First-principles data

Crystal & Symmetry & Case & Theory & Remark & Result \\
\hline
Ag3NbSe2Te2 & Cmm2 & - & SevenNet-0 (machine-learned potential) & - & G$_{Hill}$ 6.62 GPa; E$_{Hill}$ 18.00 GPa; ν$_{VRH}$ 0.360; polycrystalline longitudinal sound velocity 2.374 km s⁻¹; transverse wave speed c$_T$ in a polycrystalline solid 1.111 km s⁻¹; Debye temperature from elastic wave velocities 117.2 K \\
ordered Si$_{0.5}$Ge$_{0.125}$Sn$_{0.375}$ & Cmm2 & +1.5% biaxial strain in the (001) plane & HSE & - & strain energy per atom 4.251 meV/atom; avg. in-plane stress (+ = tension) 1.767 GPa \\
GaAl$_2$BP$_4$ & P3m1 & +0.5% biaxial strain in the (0001) plane & GGA-PBEsol & - & a-axis length 3.698 Å; unit-cell edge length c 12.31 Å; mass per unit volume 2.942 g/cm3; ⟨d$_{NN}$⟩ 2.217 Å; shortest P–neighbor distance in the first coordination shell 1.981 Å; longest P–neighbour distance in the first coordination sphere 2.381 Å \\
Zn$_3$STe$_2$ & Cc & - & r²SCAN & - & cell volume per atom 25.2 Å^3/atom \\
K$_4$SnPbSe$_2$Te$_2$ & Pm & - & r²SCAN & - & directional harmonic mean hole mass ⟨1/m$_h$*⟩⁻¹ 0.589 m_e; maximum zone-centre vibrational frequency of the computational cell 218.4 cm^-1; alloy formation enthalpy from the P21/m parent compounds K$_2$PbSeTe and K$_2$SnSeTe -0.438 meV/atom \\
intermetallic AgCu$_3$Al$_4$ & Cmmm & - & r²SCAN & - & mass per unit volume 6.064 g/cm3; ⟨d$_{NN}$⟩ 2.603 Å; a-axis length 6.654 Å; lattice parameter b 12.18 Å; unit-cell edge length c 2.746 Å \\
intermetallic Zr$_2$TaMo$_3$ & P2/m & - & SevenNet-0 (machine-learned potential) & - & cell volume per atom 18.3 Å^3/atom \\
Ca4Bi2O & I4/mmm & +2.25% shear strain between [001] and [110] & GGA-PBEsol & without LO-TO splitting & highest phonon wavenumber at q = 0 (without LO–TO splitting) 313 cm^-1 \\
intermetallic VRh$_2$Pt & Ama2 & - & GGA-PBEsol & - & cell volume per atom 13.6 Å^3/atom \\
Ta$_2$Se$_3$ (tantalum selenide) & P2$_1$/m & - & r²SCAN & - & mean density of states in a window of roughly ±0.2 eV centred on E$_F$ 0.398 states/eV per atom \\
Ba4Zn2As3P & Cm & - & GGA-PBEsol & - & CBM effective mass 0.41 m_e \\
TaNiTi2 & P4/mmm & - & HISS & - & elastic stiffness c13 142.5 GPa; elastic stiffness c33 248.7 GPa; elastic stiffness c44 97.68 GPa; ν$_{VRH}$ 0.309; polycrystalline longitudinal sound velocity 5.578 km s⁻¹; transverse wave speed c$_T$ in a polycrystalline solid 2.930 km s⁻¹ \\